Q: What does HISS give for an interfacial O-vacancy–NH complex at the orthorhombic Hf0.5Zr0.5O2(100)/amorphous SiO2 interface (0.3 Å into the orthorhombic Hf0.5Zr0.5O2 from interface 1) (remark: one site in one model; a metastable level in HSE06; the passivant doesn't stay bonded at the defect; a nearby site is lower; a lower state of another sort isn't counted; includes a wider rearrangement of the stack; its depth differs with its charge; the same calculation in HSE06 missed its lab check)?
A: The transition level above valence band of orthorhombic Hf0.5Zr0.5O2 (+3/+2) is 2.85 eV.